crystal; case; functional; restoring force on H at 1.79 fs [eV/Å]; restoring force on H at 4.33 fs [eV/Å]; restoring force on H at 8.36 fs [eV/Å]; restoring force on H at 14.17 fs [eV/Å]; restoring force on H at 21.49 fs [eV/Å]
GaN(10-10) slab whose top Ga atoms each carry one F and whose top N atoms each carry one H; recoil ejection of H from the surface, kick along the outward normal to the H atom, which has 1 H-N bond to the surface and lies 0.65 Å below the highest atom, 0.99 nm² cell at 0 K, one trajectory after a recoil of 5.469 eV; r²SCAN molecular dynamics; 4.85; 2.53; 0.83; 0.28; 0.10